Calculated properties

compound	symmetry	case	functional	Fermi contact hyperfine coupling a_iso of ¹⁷O [MHz]	b(¹⁷O) in A∥ = a + 2b [MHz]	nuclear quadrupole coupling constant of ¹⁷O [MHz]	site spin magnetisation (Voronoi-cell integration) [electrons]
alpha-quartz SiO2	P3221	C on O's site next to C on O's site, charge -1, spin 1/2, about C1 symmetry, nucleus: O with 2 Si at 1.60 to 1.64 Å, 2.86 Å from the atom with the most spin	PBEsol on HSE06 geometries	-11.7	-1.87	-4.85	0.015